DFT results

Calculations on Cd on Al's site in CdAl4Sb4S in R3m with r2SCAN, against HSE06's band edges yield an E_C − E_D of 1.32 eV, a defect acceptor level above the valence band edge of 0.36 eV and a deepest defect level measured from the nearest band edge of 0.36 eV.
With r2SCAN, against HSE06's band edges, we obtain for a Si-on-S substitution in 15R-zinc sulfide an E_C − E_D of 2.38 eV, a defect acceptor level above the valence band edge of 1.78 eV and a deepest defect level measured from the nearest band edge of 1.64 eV.
With r2SCAN, against HSE06's band edges, we obtain for a Mn-on-Ge substitution in ordered MgGe0.5Si0.5N2 in Pmn2_1 an E_C − E_D of 2.41 eV, a defect acceptor level above the valence band edge of 2.40 eV and a deepest defect level measured from the nearest band edge of 1.57 eV.
Calculations on an Ag-on-Ca substitution in calcium orthostannate in Pbam with r2SCAN, against HSE06's band edges yield an E_C − E_D of 3.09 eV, a defect acceptor level above the valence band edge of 2.19 eV and a deepest defect level measured from the nearest band edge of 2.19 eV.
Calculations on a Bi-on-S substitution in ordered Cd0.5Zn0.5S in P-4m2 with r2SCAN, against HSE06's band edges yield an E_C − E_D of 1.65 eV, a defect acceptor level above the valence band edge of 1.76 eV and a deepest defect level measured from the nearest band edge of 0.89 eV.
With r2SCAN+rVV10, against HSE06's band edges, we obtain for the Se self-interstitial in Sb3 Se6 Y1 in P2_1/m an E_C − E_D of 0.82 eV, a defect acceptor level above the valence band edge of 0.44 eV and a deepest defect level measured from the nearest band edge of 0.44 eV.
Calculations on interstitial Kr in magnesium zirconate in R3c with r2SCAN, against HSE06's band edges yield an E_C − E_D of 3.98 eV, a defect acceptor level above the valence band edge of 5.92 eV and a deepest defect level measured from the nearest band edge of 2.48 eV.
With r2SCAN, against HSE06's band edges, we obtain for interstitial H in corundum-type Mg4Ta2O9 in P-3c1 an E_C − E_D of 1.96 eV, a defect acceptor level above the valence band edge of 3.99 eV, a deepest defect level measured from the nearest band edge of 1.96 eV and a H⁺ interstitial formation energy at the top of the valence band (chemical potential from H2 gas) of -2.03 eV.